DFT results

| Crystal | Space group | Case | Functional | Result |
|---|---|---|---|---|
| LaCrSe3 | Pnma | - | r²SCAN | heat of formation -1.6 eV/atom |
| Bi4Ti3O12 | I4/mmm | electrons | HSE06 + spin-orbit coupling | Seebeck coefficient S at T = 600 K and doping concentration 1e+18 cm⁻³ -502 uV/K; Seebeck coefficient S at T = 600 K and doping concentration 1e+19 cm⁻³ -306 uV/K; Seebeck coefficient S at T = 600 K and doping concentration 1e+20 cm⁻³ -129 uV/K; Seebeck coefficient S at T = 600 K and doping concentration 1e+21 cm⁻³ -64 uV/K |